Calculated properties

formula	symmetry	case	method	remark	result
InGaSe2	P6_3mc, no. 186	-	PET-OMat-S+D3(BJ) (machine-learned potential)	-	lowest optical phonon at the zone centre (negative if imaginary) 18.19 cm⁻¹
FeCoNi	Amm2, no. 38	-	MACE-MPA-0 (machine-learned potential)	-	lowest optical phonon at the zone centre (negative if imaginary) 92.67 cm⁻¹
SiC	Pmma, no. 51	-	BLYP	-	lowest optical phonon at the zone centre (negative if imaginary) 213.8 cm⁻¹
GaBAsP	R3m	-	LDA	-	lowest optical phonon at the zone centre (negative if imaginary) 100.9 cm⁻¹
InAl3As4	P-4m2, no. 115	-	GFN1-xTB (tight binding)	-	lowest optical phonon at the zone centre (negative if imaginary) -34.06 cm⁻¹
Cd2ZnS3	Imm2, no. 44	1.5 GPa	r2SCAN+D4	-	lowest optical phonon at the zone centre (negative if imaginary) 48.78 cm⁻¹; mean electronic relative permittivity 5.496; long-wavelength refractive index (mean over directions) 2.344
TiMoCoAl	Pmmm, no. 47	+1.5% isotropic strain within the (010) plane	EAM (force field)	doubtful: it relaxed to a cell whose proportions differ from the given one's by over 8%	lowest optical phonon at the zone centre (negative if imaginary) 60.35 cm⁻¹
Cu2SnO4	Fd-3m, no. 227	-	MACE-MPA-0 (machine-learned potential)	-	lowest optical phonon at the zone centre (negative if imaginary) 56.30 cm⁻¹